Simulation summary

Zn2AgNi2Ca (P-3m1), in the unit cell of CaAu2AgZn2 / PBEsol+DMFT / maximum dynamically screened moment of a d shell in the paramagnetic state: 0.092 μ_B / largest instantaneous d-shell magnetic moment: 0.909 μ_B / quasiparticle mass renormalisation: 1.296
KIF2 (P63/mmc), +3% biaxial strain in the (10-10) plane, other dimensions held / PBEsol (remark: without LO-TO splitting) / highest optical phonon frequency at Γ: 456 1/cm
Li2SiO3 (Cc) / PBEsol (remark: doubtful) / directionally averaged hole effective mass (harmonic mean): 6.756 m_0
Ti4N4At3Br (Fmm2) / r²SCAN+D3(BJ) / calculated electronic band gap: 0.00 eV
Ta2CN (P3m1), biaxially strained by -3% in the (0001) plane / optPBE-vdW / density of states within about 0.2 eV of the Fermi energy: 0.573 states/eV per atom / ⟨vF⟩: 3.659 10⁵ m/s / strain-induced change in total energy: 21.88 meV/atom / mean in-plane stress σ∥ (positive = tensile): -9.153 GPa
Al2GaB2N5 (Cm) / r2SCAN / mean high-frequency relative permittivity: 4.764 / directionally averaged long-wavelength refractive index: 2.183
ordered Sn0.5Ge0.5S2 (P-42c), in the unit cell of SnGeSe4 / HSE06 / calculated electronic band gap: 2.25 eV
K3YV2O8 (P-3m1) / HSE06 / calculated Eg^dir: 5.211 eV